Calculated properties

YMnS$_{3}$ (space group Pnma) / r2SCAN / saturation magnetisation μ_0M_s 0.48 T / spin polarization at E$_{F}$ 100 %
Fe$_{3}$Al (space group P2/m) / r2SCAN / saturation magnetisation μ_0M_s 1.79 T / spin polarization at E$_{F}$ -20 %; vs experimental value: Fe3Al (Fm-3m): saturation magnetisation = 1.4 T
Sr$_{6}$NiIn$_{2}$ (space group P2$_{1}$/c) / r2SCAN / saturation magnetisation μ_0M_s 0.009 T / spin polarization at E$_{F}$ 21 %
YCo$_{5}$Ge$_{3}$ (space group Cmcm) / r2SCAN / saturation magnetisation μ_0M_s 0.57 T / spin polarization at E$_{F}$ -15 %
KPuVCl$_{6}$ (space group P$\bar{3}$1c) / r²SCAN+U+rVV10 / saturation magnetisation μ_0M_s 0.36 T
KHgZnF$_{6}$ (space group P$\bar{3}$1c) / r2SCAN / saturation magnetisation μ_0M_s 0.077 T / spin polarization at E$_{F}$ -100 %
Sc6NiSe2 (space group P-62m) / r2SCAN / saturation magnetisation μ_0M_s 0.089 T / spin polarization at E$_{F}$ -18 %
LiSrNp$_{2}$O$_{8}$ (space group C2/m) / r2SCAN / saturation magnetisation μ_0M_s 0.066 T / spin polarization at E$_{F}$ 100 %